Computed values

We ran HSE06 on r²SCAN geometries on an O atom (bonded to 4 Zn at 1.97 to 2.07 Å) in amorphous indium gallium zinc oxide with an atomic ratio of In:Ga:Zn = 1:3:6 (quenched, defect-free, sample ID 5) (remark: such values missed their lab check; a learned potential made the glass) and found that its ¹⁷O quadrupolar coupling constant C_Q is -3.05 MHz.

We ran ωB97M-V/SMD//B3LYP-D4 with no outer waters on Bi(C₂HO₄)(H₂O)₆²⁺ (aq) (dodecahedral, singlet, ligand bound by 2 carboxyl O, protonated at carboxyl O; ligand, in any protonation state: oxalate) and found that its q_IAO(Bi) is 1.85 e, its oxalate ligand IAO charge is -0.66 e, its average IAO charge per water ligand is 0.14 e and its IAO partial charge of the most positively charged hydrogen atom is 0.444 e.

When Zn on Hf's site in HfSiO4 (I41/amd) (net spin 1 μB at charge -1 and 0 μB at charge -2) is calculated with HSE06 (remark: one charge is never the lowest (negative U); the carrier changes its orbital on the way; such barriers missed their lab check, and real ones can be far lower), the Marcus barrier height for hole trapping at the defect with charge -2 is 0.00 eV.

When an O atom (bonded to 4 Zn; 3.98 Å from the defect) at interstitial H (charge -1; as a hydroxyl; nearest metals Zn at 2.3 Å, Zn at 2.3 Å, Zn at 2.4 Å, Zn at 2.6 Å and Zn at 2.9 Å) in amorphous ternary oxide containing gallium and zinc in a mole ratio of 1 to 5 is calculated with HSE06 on r²SCAN geometries (remark: such values missed their lab check; a learned potential made the glass; it may ionize in a larger cell; metals trap two of the electrons, and in HSE06 such forms are almost never as stable as charge +1; includes a lasting rearrangement of the glass), the ¹⁷O quadrupolar coupling constant C_Q is -2.18 MHz.

We ran binary-encounter-Bethe (BEB) theory on G0W0 levels//ωB97X-D3(BJ) on gaseous Te(NEtMe)2 (name: bis(ethylmethylamido)tellurium) (remark: not checked against measurements) and found that its σ_ion (total, electron impact, 8 eV) is 0.0801 Å², its σ_ion (total, electron impact, 10 eV) is 1.32 Å², its σ_ion (total, electron impact, 12 eV) is 2.74 Å², its σ_ion (total, electron impact, 15 eV) is 5.82 Å², its σ_ion (total, electron impact, 20 eV) is 12.2 Å² and its σ_ion (total, electron impact, 30 eV) is 21.1 Å².

When an N atom (bonded to 2 H and C, and to Si of the surface) of intact adsorbed aniline on bare β-Si₃N₄ (10-10) surface (at a coverage of 0.76/nm²) is calculated with r²SCAN on r²SCAN+rVV10 geometries (remark: at best metastable, as a reacted form is lower; a bond of the surface opens), the Bader effective charge of nitrogen in the ground state is -1.42 e, the Q_Bader of N (final state, incl. core-hole charge) is -1.35 e and the increase in the adsorbate's Bader electron population with the core hole (an overestimate of the charge transfer) is 0.18.

We ran r²SCAN on HSE06 geometries on the magnesium-beryllium pair (Mg(C)–Be(C)) in C (Fd-3m) (charge +1, spin 1/2, about Cs symmetry, nucleus: C with 4 C at 1.48 to 1.55 Å, 1.48 Å from the atom with the most spin, mean of 2 alike) (remark: in a test radical the isotropic part was over 25% off the all-electron value) and found that its isotropic ¹³C hyperfine coupling constant is -13.6 MHz and its anisotropic ¹³C HFC A_aniso (A∥ = A_iso + 2A_aniso) is 1.46 MHz.

When the etch step (*Si)(*SiH)2SiF + HF(g) + H2O(g) → (*Si)(*SiH)SiF2 + *SiH2 + H2O(g) (HF breaking the Si-Si chain bond, with H2O as the proton's relay) on Si(110) with a monolayer of H (one on each outermost Si atom) (periodic slab with a lateral area of 1.25 nm²) is calculated with r²SCAN+rVV10, the Si-F distance at the transition state (a bond that the reaction forms) is 1.72 Å, the O-H distance at the transition state (a bond that the reaction forms) is 0.98 Å, the Si-H distance at the transition state (a bond that the reaction forms) is 1.75 Å, the fluorine–hydrogen separation in the transition state for the bond that breaks is 1.76 angstrom, the oxygen–hydrogen separation in the transition state for the bond that breaks is 1.41 angstrom and the TS bond distance of the Si–Si bond cleaved in the reaction is 2.55 angstrom.